amorphous Si₀.₆₆B₀.₃₄O₀.₅₇₉N₀.₈₃₄ | r2SCAN meta-GGA (remark: a learned potential made the glass) | static dielectric constant: 6.28
amorphous Ge₄₈Se₄₆S₆ | r2SCAN+rVV10 (remark: a learned potential made the glass) | density: 4.599 g/cm³ | Young's modulus: 29.3 GPa | mean coordination: 2.96 | mean bond length: 2.470 Å | formation energy: -0.139 eV/atom